Simulation summary

Ti6Pt7Ge3As4 (R3) (compare: mixture) was studied in DFT-PBEsol, where its PBEsol band gap equals 0.83 eV.
Within DFT-PBEsol, Mg24Zn7TiS32 (Pm-3m) (remark: the magnetic order is undecided) is found to have a site magnetic moment (max.) of 0.75 μ_B, a magnetisation μ0M of 0.01 T, an abs(P(EF)) of 84 % and an energy of the lowest non-ferromagnetic order relative to the ferromagnetic state of 1 meV per magnetic atom.
the (001) Ba2Sr4C9 surface (C2/m) was studied in the study of adsorption in HSE06 (starting from r2SCAN's structures), where its oxygen adsorption energy calculated with the HSE06 hybrid functional equals -0.34 eV.
Ce6Cu2ZrO16 (Fddd) (ion: O, by: vacancy, directions: 3) was studied in a search for hops corrected in HSE06 (with a learned potential, which alone relaxed some or all structures) (remark: here with no correction for the supercell's size), where its V_O diffusion barrier E_mig for transport in all three directions at the HSE06 level equals 0.31 eV.
Within DFT-r2SCAN, Mn4FeB5 (Pnma) is found to have a bulk elastic modulus of 257 GPa.
Cu2ReBr6 (P-3) was studied in r2SCAN+rVV10, where its net magnetization equals 0.00 μ_B/atom.
Within DFT-r2SCAN, the (110) PdCd15Ge8Si8P32 surface (I-4) is found to have a specific surface energy of 0.76 J/m^2.
Within DFT-HSE06, Hf(CN2)2 (Pbcn) is found to have a calculated Eg^dir of 4.16 eV and a calculated E_gap with SO coupling of 4.12 eV.
Within DFT-PBEsol, Ni2InSn2Sb (R-3m) is found to have a net magnetization of 0.00 μ_B/atom.
Within r2SCAN+rVV10, Ba5Ge5N2 (Imm2) is found to have an average volume per atom of 26.1 Å³ per atom.
Re2Se3S (P-1) was studied in DFT-r2SCAN, where its D_calc equals 8.23 g/cm3, its formation energy ΔEcp relative to the most competing phases equals 23 meV/atom and its cohesive energy of the solid equals 4.72 eV/atom.
the (30-32) ZrNiSn surface (P-62m) (ISPIN = 1) was studied in DFT-r2SCAN, where its specific surface energy equals 1.40 J/m^2.
Cr2MnGeC6Te2 (P3m1) was studied in DFT-r2SCAN, where its average volume per atom equals 16.9 Å³ per atom.
BaMgO2 (P3121) was studied in DD-r2SCANH with spin-orbit coupling, where its calculated electronic band gap equals 6.05 eV.
the (10-1) Y3C2 surface (C2/m) was studied in DFT-r2SCAN, where its work function Φ equals 2.78 eV.
Mg3Ge3V2O12 (C2/c) was studied in r2SCAN+U, where its D_calc equals 4.48 g/cm3 and its formation energy ΔEcp relative to the most competing phases equals 62 meV/atom.
Mn5FeCo6 (Cmmm) was studied in DFT-r2SCAN, where its net magnetization equals 2.10 μ_B/atom.
Tl2Ge5S6 (P21) was studied in DFT-HSE06, where its band gap Eg of an isolated single layer at the HSE06 level equals 0.95 eV.
Li2Zr3Sn3N (P63/mcm) was studied in DFT-PBEsol, where its average volume per atom equals 18.1 Å³ per atom.
RuAlSb (Cmce) was studied in r2SCAN+rVV10, where its average volume per atom equals 18.4 Å³ per atom.
Mg27Te16Se7S4 (F-43m) was studied in r2SCAN+rVV10, where its modulus of elasticity in shear equals 15 GPa and its elastic modulus (E) equals 40 GPa.
Within DFT-PBEsol, the (100) ScNi4Si surface (Cmmm) (ISPIN = 1) is found to have a specific surface energy of 2.21 J/m^2.
Within r2SCAN+U, brannerite-type MnV2O6 (C2/m) (face: (1 0 -1)) is found to have an overpotential for water oxidation to O₂ of 0.88 V, a reaction free energy of the OH* → O* step of 2.11 eV and an OH* binding free energy ΔG_OH of 1.49 eV.
Within DFT-r2SCAN, Na9CaZr24N36 (Pm) is found to have an average volume per atom of 13.4 Å³ per atom.
Within DFT-HSE06, MgSi2C2 (R-3m) is found to have a calculated Eg^dir of 3.20 eV.
BaNiO2 (I-42d) was studied in r2SCAN+U, where its E_f equals -1.87 eV/atom.
AlTe (P63/mmc) was studied in DFT-HSE06, where its average volume per atom equals 33.9 Å³ per atom.
Si6C6H7 (Cm) was studied in DFT-r2SCAN, where its D_calc equals 2.00 g/cm3, its formation energy ΔEcp relative to the most competing phases equals 47 meV/atom and its cohesive energy of the solid equals 4.94 eV/atom.
Within r2SCAN+rVV10, MnIn31As31Te (R3m) is found to have a net magnetization of 0.00 μ_B/atom.
Ac6AsS5 (P63/mmc) was studied in DFT-r2SCAN, where its net magnetization equals 0.00 μ_B/atom.
Li2Ni3FeSc2O8 (C2) was studied in r2SCAN+U, where its D_calc equals 5.06 g/cm3 and its formation energy ΔEcp relative to the most competing phases equals 27 meV/atom.
CoThO3 (Pnma) (ion: O, by: vacancy, directions: 3) was studied in r2SCAN+U (on a learned potential's structures, which DFT didn't relax again where its forces were small, with any size correction from that potential's own relaxations) (remark: here with no correction for the supercell's size), where its 3D O vacancy migration barrier equals 0.89 eV.